binary-encounter-Bethe (BEB) theory on G0W0 levels//ωB97X-D3(BJ) predicts that gaseous AlH2(hmds) (name: (bis(trimethylsilyl)amido)dihydridoaluminium) (remark: not checked against measurements) has a total electron-impact ionization cross section at 10 eV of 0.109 Å², a total electron-impact ionization cross section at 12 eV of 1.05 Å², a total electron-impact ionization cross section at 15 eV of 4.53 Å², a total electron-impact ionization cross section at 20 eV of 12.5 Å², a total electron-impact ionization cross section at 30 eV of 23.2 Å² and a total electron-impact ionization cross section at 50 eV of 31.0 Å².
r²SCAN gives the S–Se complex (SSi–SeSi) in c-silicon (net spin moment: 1 μB for charge +1, 0 μB for charge 0) (remark: depends on the cell's size; such values missed their lab check) an emission width at 0 K (electron capture at charge +1) of 0.04 eV and an emission width at 0 K (hole capture at charge 0) of 0.04 eV.
r2SCAN on HSE06 geometries gives the C–Y complex (CO–YZr) in monoclinic zirconium oxide [No. 14] (charge +2, spin 1/2, on the O site with 3 Zr at a mean 2.09 Å, about C1 symmetry, nucleus: Zr with 6 O at 2.04 to 2.32 Å and 1 C at 2.54 Å, 2.54 Å from the atom with the most spin) (remark: the isotropic part lacks core polarization; in a test radical the isotropic part was over 25% off the all-electron value) an axial ⁹¹Zr hyperfine coupling b (A∥ = a + 2b) of -6.88 MHz.
r2SCAN+rVV10 gives the band of the bend of OH bonded to two Hf (the highest in wavenumber of 4 such; one mode per cell) at the reacting site after the step O-H* + O-Hf(OH)3* → (O)2Hf(OH)2* + H2O (earlier: HfCl4 binds at O-H and loses Cl as HCl, then H2O replaces the grafted group's Cl with OH, releasing HCl (three times)) on hydroxylated m-HfO₂(1̄11) (2.3 terminal OH and 2.3 μ-OH per nm²) (computational cell 1.3 nm² in area) (remark: such values missed their lab check in r2SCAN+rVV10; the product may have lower forms) a harmonic wavenumber of 1076 cm-1 and a harmonic wavenumber with D in place of H of 780 cm-1.